As on Ga's site with added H near the interface of Al2O3 on As-terminated In0.5Ga0.5As(001), 8.3 Å into the In₀.₅Ga₀.₅As from its upper (001) interface with Al₂O₃, arsenic-terminated (interface 1) | TASK (remark: one site in one model; a metastable level in HSE06; the same calculation in HSE06 missed its lab check) | (0/-1) charge transition level above the VBM of In₀.₅Ga₀.₅As 0.66 eV